CoYbCsS3 (Cmcm, orthorhombic) / r²SCAN+rVV10 / volume: 25.7 Å³/atom
EuSeO3Cl (Pnma, orthorhombic) / r2SCAN / volume: 19.4 Å³/atom